First-principles data

Crystal	Space group	Case	Theory	Remark	Result
Be3SeS2	Cmc21	P on S's site	the study of a defect (r2SCAN, along one configuration coordinate)	-	room-temperature linewidth of the acceptor emission band 0.45 eV; total Huang-Rhys (HR) factor of the defect centre 7.3
La2MgS4	Fd-3m	Ca on La's site	the study of a defect (r2SCAN, along one configuration coordinate)	-	room-temperature linewidth of the acceptor emission band 0.48 eV; total Huang-Rhys (HR) factor of the defect centre 29.7
monoclinic Cu2InGaTe2Se2	C2	point defect Sb_Te	the study of a defect (r2SCAN+rVV10, along one configuration coordinate)	-	room-temperature linewidth of the acceptor emission band 0.14 eV
hexagonal Mg3RuI8	P63mc	point defect Li_Mg	the study of a defect (r2SCAN+rVV10, along one configuration coordinate)	-	room-temperature linewidth of the acceptor emission band 0.19 eV
tetragonal MgSb2O4	P42/mbc	point defect Sn_Sb	r²SCAN	-	room-temperature linewidth of the acceptor emission band 0.52 eV
tetragonal Ta4Co5Sb5	I-4	point defect Fe_Co	the study of a defect (r2SCAN, along one configuration coordinate)	-	room-temperature linewidth of the acceptor emission band 0.27 eV; total Huang-Rhys (HR) factor of the defect centre 8.3
tetragonal SrAl2Te4	I422	point defect Sb_Te	the study of a defect (r2SCAN, along one configuration coordinate)	-	room-temperature linewidth of the acceptor emission band 0.34 eV; total Huang-Rhys (HR) factor of the defect centre 16.8
Se2S6	Fddd	As on Se's site	the study of a defect (r2SCAN+rVV10, along one configuration coordinate)	-	room-temperature linewidth of the acceptor emission band 0.23 eV; total Huang-Rhys (HR) factor of the defect centre 6.6
T2-MgAl2C2	P-3m1	point defect B_C	the study of a defect (r2SCAN+rVV10, along one configuration coordinate)	-	room-temperature linewidth of the acceptor emission band 0.40 eV; total Huang-Rhys (HR) factor of the defect centre 5.7
tetragonal AgCdBeAlS4	I-4	point defect Pd_Ag	the study of a defect (r2SCAN+rVV10, along one configuration coordinate)	-	room-temperature linewidth of the acceptor emission band 0.36 eV; total Huang-Rhys (HR) factor of the defect centre 13.3
tetragonal BiMg4Se2I	I-4	point defect Li_Mg	the study of a defect (r2SCAN, along one configuration coordinate)	-	room-temperature linewidth of the acceptor emission band 0.41 eV; total Huang-Rhys (HR) factor of the defect centre 21.8
monoclinic LuCuI4	Pc	point defect Te_I	the study of a defect (r2SCAN+rVV10, along one configuration coordinate)	relaxed again to a b axis 10% shorter than its try's	room-temperature linewidth of the acceptor emission band 0.31 eV; total Huang-Rhys (HR) factor of the defect centre 24.4
tetragonal ZnGaAlGeP4	I-4	point defect Si_P	r2SCAN+rVV10	-	room-temperature linewidth of the acceptor emission band 0.29 eV; total Huang-Rhys (HR) factor of the defect centre 7.8
KNa2VO4	I-42m	N on O's site	r²SCAN	-	room-temperature linewidth of the acceptor emission band 0.68 eV
LiAgCdSiO4	I-4	Pd on Ag's site	the study of a defect (r2SCAN+rVV10, along one configuration coordinate)	-	room-temperature linewidth of the acceptor emission band 0.64 eV; total Huang-Rhys (HR) factor of the defect centre 18.4
tetragonal LiCuHgSiS4	I-4	point defect Ni_Cu	the study of a defect (r2SCAN, along one configuration coordinate)	-	room-temperature linewidth of the acceptor emission band 0.28 eV; total Huang-Rhys (HR) factor of the defect centre 7.2